Computed values

[DFT-PBEsol] GaScAl2B2N6 in Cm (remark: doubtful: it includes the strain energy of another functional's geometry): mixing energy relative to GaAl3B2N6 and GaSc3B2N6 in the Cm structure = 35.33 meV per atom
[PET-OMAD-S (machine-learned potential)] GaSc2AlB2N6 in Cm, monoclinic (remark: doubtful: the cell and its end members may not have kept one structure): mixing energy relative to GaAl3B2N6 and GaSc3B2N6 in the Cm structure = -63.06 meV per atom